Task: estimate the MACE-MPA-0+D3(BJ) (machine-learned potential) result for AgHg2InS4 (Pmn21, No. 31).
Answer: shear modulus (Hill average) 10.69 GPa, Young's modulus (Hill average) 30.04 GPa, Poisson's ratio (Hill average) 0.405, longitudinal speed of sound in a polycrystal 3.295 km/s, transverse speed of sound in a polycrystal 1.316 km/s and elastic Debye temperature 151.2 K

Q: What does PET-OMat-S (machine-learned potential) give for ZrNbGaC (P-6m2, No. 187)?
A: The shear modulus (Hill average) is 86.12 GPa, the Young's modulus (Hill average) is 214.4 GPa, the elastic constant C11 is 253.0 GPa, the elastic constant C12 is 80.13 GPa, the elastic constant C13 is 91.11 GPa and the elastic constant C33 is 229.2 GPa.

Task: estimate the PET-OMat-S (machine-learned potential) result for CoIrSi4 (P4/mmm, No. 123).
Answer: shear modulus (Hill average) 50.99 GPa, Young's modulus (Hill average) 138.9 GPa, elastic constant C11 242.2 GPa, elastic constant C12 95.91 GPa, elastic constant C13 155.1 GPa and elastic constant C33 219.9 GPa

Q: What does PET-OMat-S (machine-learned potential) give for NpN (P63mc)?
A: The shear modulus (Hill average) is 45.04 GPa, the Young's modulus (Hill average) is 120.2 GPa, the energy relative to the rocksalt structure is 262.3 meV/atom, the Poisson's ratio (Hill average) is 0.335, the longitudinal speed of sound in a polycrystal is 3.983 km/s and the transverse speed of sound in a polycrystal is 1.986 km/s.

Task: estimate the MACE-MPA-0 (machine-learned potential) result for MgCd2Sc6Ga3 (C2/m, No. 12).
Answer: shear modulus (Hill average) 31.50 GPa, Young's modulus (Hill average) 80.42 GPa, Poisson's ratio (Hill average) 0.276, longitudinal speed of sound in a polycrystal 4.567 km/s, transverse speed of sound in a polycrystal 2.538 km/s and elastic Debye temperature 307.0 K

Task: estimate the r2SCAN+rVV10 result for Hf2WS5Te (P3m1, No. 156).
Answer: shear modulus (Hill average) 26.73 GPa, Young's modulus (Hill average) 65.23 GPa, elastic constant C11 129.4 GPa, elastic constant C12 26.90 GPa, elastic constant C13 12.39 GPa and elastic constant C33 42.08 GPa

Task: estimate the r2SCAN+D3(BJ) result for TiPt3S3Se5 (P3m1, No. 156).
Answer: shear modulus (Hill average) 28.88 GPa, Young's modulus (Hill average) 71.03 GPa, elastic constant C11 163.6 GPa, elastic constant C12 48.00 GPa, elastic constant C13 23.37 GPa and elastic constant C33 27.31 GPa

Task: estimate the PET-OMat-S (machine-learned potential) result for Co3Ni (P4/mmm, No. 123).
Answer: shear modulus (Hill average) 96.29 GPa, Young's modulus (Hill average) 243.5 GPa, Poisson's ratio (Hill average) 0.264, longitudinal speed of sound in a polycrystal 5.770 km/s, transverse speed of sound in a polycrystal 3.266 km/s and elastic Debye temperature 488.8 K

Q: What does PET-OMat-S (machine-learned potential) give for Zr3Ti2VCu2 (C2, No. 5)?
A: The shear modulus (Hill average) is 43.68 GPa, the Young's modulus (Hill average) is 114.5 GPa, the Poisson's ratio (Hill average) is 0.311, the longitudinal speed of sound in a polycrystal is 4.947 km/s, the transverse speed of sound in a polycrystal is 2.592 km/s and the elastic Debye temperature is 332.6 K.

Task: estimate the r2SCAN result for CaAl2Te4 (I422, No. 97).
Answer: shear modulus (Hill average) 12.64 GPa, Young's modulus (Hill average) 33.06 GPa, elastic constant C11 32.84 GPa, elastic constant C12 28.23 GPa and elastic constant C13 15.36 GPa

Q: What does PBEsol give for Co4RhNi (P-6m2, No. 187)?
A: The shear modulus (Hill average) is 116.9 GPa, the Young's modulus (Hill average) is 301.8 GPa, the elastic constant C11 is 414.4 GPa, the elastic constant C12 is 175.7 GPa, the elastic constant C13 is 135.9 GPa and the elastic constant C33 is 444.4 GPa.

Task: estimate the r2SCAN result for Ga2InAs2Sb (P3m1, No. 156) (remark: doubtful: differences from other cells or methods may come from unequal k-meshes, smearings or other settings).
Answer: shear modulus (Hill average) 33.45 GPa, Young's modulus (Hill average) 84.13 GPa, elastic constant C11 104.2 GPa, elastic constant C12 37.04 GPa, elastic constant C13 26.92 GPa and elastic constant C33 131.0 GPa